We ran DD-r2SCANH on K3CaHP2O8 in C2/m and found that its theoretical largest gap near EF is 9.439 eV and its theoretical gap between the highest occupied and lowest unoccupied levels is 9.439 eV.
We ran DFT-PBEsol on the (100) surface of NbWMo4 in Cmm2 (7.9 Å film) and found that its E_surf is 3.6 J m-2.
We ran SCAN on Cd2SiGeO6 in R3 and found that its hole eff. mass (directional harmonic avg.) is 2.235 mₑ.
When Cu-site Zr (ZrCu) in B2 PdCu (1 in 16) is calculated with DFT-r2SCAN, the substitutional energy is -2.9 eV.
When ZrVN2 in P4/mmm is calculated with r2SCAN+SOC, the net magnetization is 0.5 μB/atom.
We ran WC on the (100) surface of SrRhSn in P4/nmm (11.2 Å film) (remark: doubtful: it includes the strain energy of another functional's geometry) and found that its E_surf is 0.8 J m-2.
We ran BEEF-vdW on the (101) surface of Ni2AuIn2 in P4/mbm (12.0 Å film) and found that its WF is 4.5 eV.
When a neutral Rh vacancy in MgRh3Zn2O8 in R-3m (28-atom cell) is calculated with DFT-PBEsol, the DOS within ~0.4 eV of EF is 0.569 states/eV per atom.
When Cr3Pd in Pm-3n is calculated with SOGGA, the ΔHf is 0.2 eV/atom.
We ran DFT-PBEsol on Ag2AuVS4 in I-42m and found that its ΔHf is -0.3 eV/atom.
When a neutral Se vacancy defect (VSe) (site 2 of 5) in Hg2Zn3Se5 in Cm (30-atom cell) is calculated with r2SCANh, the theoretical largest gap near EF is 1.105 eV and the theoretical gap between the highest occupied and lowest unoccupied levels is 1.105 eV.
We ran PET-OMat-S (machine-learned potential) on a neutral Co-on-La antisite in La3CoAl3Sn2 in P31m (27-atom cell, from the pure elements) and found that its E_f is 3.2 eV.
When Cu2InAlSSe3 in P1 is calculated with DFT-HSE06, the theoretical largest gap near EF is 1.633 eV and the theoretical gap between the highest occupied and lowest unoccupied levels is 1.633 eV.
We ran DFT (LDA) on the (100) surface of Y2Pt2Sn in P4/mbm (11.4 Å film) (remark: doubtful) and found that its DOS within ~0.2 eV of EF is 0.498 states/eV per atom.
We ran DFT (LDA) on the (11-20) surface of InSnSb in R3m (4.2 Å film) and found that its WF is 4.7 eV.
When Te-site P (PTe) (site 2 of 2) in Cd5ZnS4Te2 in P3m1 (1 in 8) is calculated with DFT-r2SCAN, the substitutional energy is 1.0 eV.
When Fe-site Zn (ZnFe) in FeCo2Ga in Fm-3m (1 in 8) is calculated with DFT-r2SCAN, the DOS within ~0.4 eV of EF is 0.551 states/eV per atom, the spin polarization ratio near the Fermi energy is -31.73 %, the total spin moment per cell is 37.88 Bohr magnetons and the largest on-site spin moment is 2.977 Bohr magnetons.
We ran DFT-PBEsol on the (100) surface of CeRuAsO in P4/nmm (8.1 Å film) and found that its ⟨dNN⟩ is 2.303 angstrom, its film thickness measured between the outermost atomic centers is 6.272 angstrom and its minimum distance between any two atoms is 2.195 angstrom.
We ran DFT-HSE06 on the (100) surface of MgLaSn in P4/nmm (18.4 Å film) (remark: doubtful: it includes the strain energy of another functional's geometry) and found that its E_surf is 1.0 J m-2.
We ran TASK on CaMgGa2 in P4/mmm and found that its DOS within ~0.4 eV of EF is 0.261 states/eV per atom.
We ran DFT-PBEsol on the (110) surface of full-Heusler Ni2MnSn (6.3 Å film) and found that its E_surf is 1.5 J m-2.
When the (0001) surface of Pd2TeSe6 in P-31m (4.8 Å film) is calculated with DFT-PBEsol, the theoretical band-gap energy is 0.4 eV.
When the (110) surface of FeCoNi4 in Pmm2 (8.0 Å film) is calculated with HISS (remark: doubtful: it includes the strain energy of another functional's geometry), the E_surf is 1.3 J m-2.
When Pd5Al2 in C2/c is calculated with DFT-r2SCAN, the minimum distance between any two atoms is 2.526 angstrom.
We ran WC on Pd substituting for Fe in Co2FeSi in Fm-3m (1 in 8) and found that its DOS within ~0.4 eV of EF is 0.834 states/eV per atom, its spin polarization ratio near the Fermi energy is -52.78 % and its largest on-site spin moment is 2.776 Bohr magnetons.
We ran DFT-r2SCAN on vanadium-site Mo (Mo_V) in trirutile Ta2VO6 (1 in 4) (remark: not the ground state) and found that its total spin moment per cell is 11 Bohr magnetons and its largest on-site spin moment is 2.220 Bohr magnetons.
When Ta-site Mo (MoTa) (site 2 of 3) in Ta3MnGa2C2 in P3m1 (1 in 12) is calculated with DFT-HSE06 (remark: doubtful), the total spin moment per cell is 13.66 Bohr magnetons.
When Ac-site La (LaAc) in AcHO2 in P2_1 (1 in 8) is calculated with DFT-HSE06, the unit cell dimension a is 4.462 angstrom, the lattice parameter b is 4.071 angstrom, the length of lattice vector c is 6.615 angstrom, the average nearest-neighbor distance at the 10-coordinate dopant site is 2.693 angstrom and the per-atom volume change ΔV/V0 is -1.373 %.
When Zn-site Ga (GaZn) in CdZnI4 in P-4m2 (1 in 4) is calculated with HSE06+D3(BJ), the theoretical largest gap near EF is 1.555 eV and the theoretical gap between the highest occupied and lowest unoccupied levels is 0.000 eV.
When CaPd4Ga6 in P-6m2 is calculated with PET-OMat-S (machine-learned potential), the bulk modulus is 94 GPa.
When Sc4SiGe3O14 in P1 is calculated with DFT-r2SCAN, the average distance from Ge to its 4 nearest neighbors is 1.745 angstrom.
When the (110) surface of Rb3CrH6 in Fm-3m (9.3 Å film) is calculated with DFT-PBEsol, the ionization potential (IP) is 3.3 eV.